DFT results

[DFT (PBEsol)] Mo2Ti (Cmcm, orthorhombic): heat of formation = -0.14 eV atom⁻¹
[hybrid DFT (HSE06)] Mo2Ta3 (R-3m, rhombohedral): heat of formation = -0.20 eV atom⁻¹
[r²SCAN-L] Al9TiTa2 (Fmmm, orthorhombic): heat of formation = -0.39 eV atom⁻¹
[DFT (r2SCAN)] WNbO5 (Amm2, orthorhombic): heat of formation = -2.51 eV atom⁻¹
[DFT (PBEsol)] ordered Ba0.5Sr0.5Te (R3m, rhombohedral): heat of formation = -1.70 eV atom⁻¹
[OFR2] AuPt4 (R-3m, rhombohedral): heat of formation = 0.02 eV atom⁻¹
[DFT (r2SCAN)] HgHfS2 (P3m1, trigonal): heat of formation = -1.34 eV atom⁻¹
[rVV10] Pt3S2Se4 (P-3m1, trigonal): heat of formation = -0.38 eV atom⁻¹
[DFT (LDA)] CdBa2TeO6 (Fm-3m, cubic) (remark: doubtful: it includes the strain energy of another functional's geometry): heat of formation = -2.29 eV atom⁻¹
[rVV10] V2MnS6 (C2/m, monoclinic): heat of formation = -0.87 eV atom⁻¹
[DFT (LDA)] CuIr3Sr2 (R-3m, rhombohedral) (remark: doubtful: it includes the strain energy of another functional's geometry): heat of formation = -0.18 eV atom⁻¹
[PET-OMAD-S (machine-learned potential)] PtW2Ti (Ama2, orthorhombic): heat of formation = -0.29 eV atom⁻¹
[DFT (PBEsol)] ordered Na0.5Li0.5Cl0.75Br0.25 (P4/mmm, tetragonal): heat of formation = -1.78 eV atom⁻¹
[r²SCAN+D3(BJ)-ATM] CdHgO2 (P63/mmc): heat of formation = -0.86 eV atom⁻¹
[DFT (PBEsol)] V2NbS3 (R32, rhombohedral): heat of formation = -1.04 eV atom⁻¹
[DFT (PBEsol)] Ga5Sb3Se3 (Pmm2, orthorhombic): heat of formation = -0.28 eV atom⁻¹
[DFT (PBEsol)] AlIrRuTa (Pmmm, orthorhombic): heat of formation = -0.60 eV atom⁻¹
[DFT (LDA)] Mg2TeO5 (Cmcm) (remark: doubtful: it includes the strain energy of another functional's geometry): heat of formation = -2.26 eV atom⁻¹
[GAM] ordered AgMg0.5Zn0.5As (P-4m2, tetragonal): heat of formation = 0.17 eV atom⁻¹
[r²SCAN+D3(BJ)] ordered Cs0.5K0.5BiO2 (C2, monoclinic) (remark: doubtful: it includes the strain energy of another functional's geometry): heat of formation = -1.48 eV atom⁻¹
[DFT (LDA)] Zn3SeC3 (P-6m2): heat of formation = 0.78 eV atom⁻¹
[DFT (r2SCAN)] AlHg2KS4 (I222, orthorhombic): heat of formation = -0.88 eV atom⁻¹
[DFT (PBEsol)] ordered Ba0.5Sr0.5 (P-6m2, hexagonal): heat of formation = 0.01 eV atom⁻¹
[AM05] Hg6SSe2Te3 (Pm, monoclinic) (remark: doubtful: it includes the strain energy of another functional's geometry): heat of formation = -0.18 eV atom⁻¹
[DFT (PBEsol)] AuPtCa2 (Amm2, orthorhombic): heat of formation = -0.80 eV atom⁻¹
[PET-OMat-S (machine-learned potential)] OsNbAs (F-43m, cubic): heat of formation = -0.27 eV atom⁻¹
[SCAN+rVV10] TiZrHfTe3S3 (P1, triclinic): heat of formation = -1.28 eV atom⁻¹
[DFT (LDA)] ordered In2P0.5As0.5Bi (P-42m, tetragonal) (remark: doubtful: it includes the strain energy of another functional's geometry): heat of formation = -0.02 eV atom⁻¹
[PET-OMat-S (machine-learned potential)] TiAuGa (F-43m): heat of formation = -0.41 eV atom⁻¹
[r²SCAN+D3(BJ)] B2Ga2Al3As7 (R3m, rhombohedral) (remark: doubtful: it includes the strain energy of another functional's geometry): heat of formation = -0.23 eV atom⁻¹
[DFT (PBEsol)] Ir3VTi4 (I4/mmm, tetragonal): heat of formation = -0.76 eV atom⁻¹
[PET-OMat-S+D3(BJ) (machine-learned potential)] Ga4Al2InP4Sb3 (Cm, monoclinic): heat of formation = -0.23 eV atom⁻¹